First-principles data

Within DFT (PBEsol), AmP in Fm-3m is found to have a mean Fermi velocity of 1.640 10⁵ m/s, a spin polarisation near the Fermi level of 98.68 % and a largest spin moment on one atom of 5.738 μB.
Within DFT (PBEsol), GaHfSc2 in P4/mmm (remark: doubtful) is found to have a mean Fermi velocity of 2.808 10⁵ m/s.
Within r2SCAN meta-GGA, La2PdGa in P4/mmm is found to have a mean Fermi velocity of 4.077 10⁵ m/s.
Within rev-vdW-DF2, RuY2Ca in P4/mmm (remark: doubtful) is found to have a mean Fermi velocity of 2.709 10⁵ m/s.
Ni3In in I4/mmm was studied in BEEF-vdW, where its mean Fermi velocity equals 1.943 10⁵ m/s.
AlNb2Ta in P4/mmm was studied in optPBE-vdW (remark: doubtful), where its mean Fermi velocity equals 3.375 10⁵ m/s.
Within HSE06 hybrid DFT, PdV in P4/nmm (remark: doubtful) is found to have a mean Fermi velocity of 2.887 10⁵ m/s.
L1₂-ordered AgPd3 was studied in HSE06 hybrid DFT (remark: doubtful), where its mean Fermi velocity equals 3.812 10⁵ m/s.
SnPtMg2 in P4/mmm was studied in r2SCAN meta-GGA, where its mean Fermi velocity equals 7.922 10⁵ m/s.
AlZn3 in P4/mmm was studied in r2SCAN meta-GGA (remark: doubtful), where its mean Fermi velocity equals 12.14 10⁵ m/s.
Within r2SCAN meta-GGA, AsTe2 in P-3m1 (remark: doubtful) is found to have a mean Fermi velocity of 9.320 10⁵ m/s.
Hf2FeIn in P4/mmm was studied in r2SCAN meta-GGA (remark: doubtful), where its mean Fermi velocity equals 2.785 10⁵ m/s.
GaTi3 in Pm-3m was studied in WC (remark: doubtful), where its mean Fermi velocity equals 2.008 10⁵ m/s.
Within DFT-LDA, InNiY2 in P4/mmm (remark: doubtful) is found to have a mean Fermi velocity of 4.084 10⁵ m/s.
NiRuSc2 in P4/mmm was studied in BEEF-vdW (remark: doubtful), where its mean Fermi velocity equals 3.768 10⁵ m/s.
Within HSEsol, FeSc2Mg in P4/mmm (remark: doubtful) is found to have a mean Fermi velocity of 3.962 10⁵ m/s.
ErKTe2 in R-3m was studied in DFT (PBEsol), where its mean Fermi velocity equals 0.481 10⁵ m/s, its spin polarisation near the Fermi level equals -86.96 % and its largest spin moment on one atom equals 2.593 μB.
Cu3Ag in P4/mmm was studied in DFT-LDA (remark: doubtful), where its mean Fermi velocity equals 9.163 10⁵ m/s.
Within HSE06 hybrid DFT, ZrPo in P63/mmc (remark: doubtful) is found to have a mean Fermi velocity of 4.631 10⁵ m/s.